Calculated properties

[r²SCAN (Freysoldt)] 3-fold coordinated V_O with a neighboring Sn atom in HfO2 for Δμ(O) = −3 eV: depth of the first electron = 2.06 eV, optical depth of the first electron = 3.59 eV, correlation energy U = -0.531 eV, binding energy = 0.379 eV